First-principles data

hcp Ru (P63/mmc, no. 194) (-3% [11-20] uniaxial strain) was studied in r2SCAN, where its average Poisson strain equals 0.683 %.
Within r2SCAN, VNbLu2O8 (I-4, no. 82) is found to have an effective mass of electrons of 3.06 m_e.
Within RS-DDH, Sr6Te3S2Se (C2, no. 5) is found to have a computed E_gap of 3.04 eV.
Within rSCAN, Cd2AgSc (Fm-3m, no. 225) (biaxially strained by -0.8% in the (111) plane) is found to have a N(E) within ~0.2 eV of EF of 0.421 states/eV per atom and a mean Fermi velocity ⟨vF⟩ of 6.052 10⁵ m/s.
CoGe2 (Cmce, no. 64) (ε_biax = +3% in the (100) plane, all other strains zero) was studied in PET-MAD-S 1.6 (machine-learned potential), where its minimum optical phonon frequency ω_min at the Γ point (imaginary modes negative) equals 91.86 1/cm.
Within PBEsol, AgLiS (F-43m, no. 216) is found to have a computed Eg (direct) of 0.441 eV.
RbKMgH4 (I4mm) (at 20 GPa) was studied in r2SCAN, where its volume change equals -32.68 %.
Within LDA (VWN), cubic perovskite CsHgF3 (Pm-3m) is found to have an effective mass of electrons of 0.31 m_e.